Computed values

Ni2Co3CuS8 in R3m, neutral antisite copper on the cobalt sublattice, 28-atom cell, from the pure elements by PET-OMat-S (machine-learned potential) => defect formation energy 1.41 eV
Ni5V(1 0 0) surface in Cmmm, 7.0 Å film by PBEsol => DOS within ~0.2 eV of EF 1.157 states/eV per atom
In3Np in Pm-3m, zirconium atom occupying a neptunium lattice site, 1 in 8 by PBEsol (remark: doubtful) => ΔE_sub -1.23 eV
L12 Pd3Sn in Pm-3m, Zr substituting for Pd, 1 in 24 by PBEsol (remark: doubtful) => ΔE_sub -0.51 eV
CoZrHfSi2 in I-4m2 by optB86b-vdW => computed VBM–CBM gap 0.00 eV
Pt3LaB in P4mm, gold atom occupying a platinum lattice site (9-fold site), 8.33% Au by OFR2 => DOS within ~0.4 eV of EF 0.345 states/eV per atom
Co8BC3 in C2/m by r²SCAN => ΔEf 0.17 eV/atom
TaVCSe2 in P3m1, atomically thin sheet, 2 layers by r²SCAN+D3(BJ) => mean distance to the closest neighbouring atom 2.311 Å, distance between the outermost atomic planes 14.56 Å, average spacing between neighboring layers 8.883 Å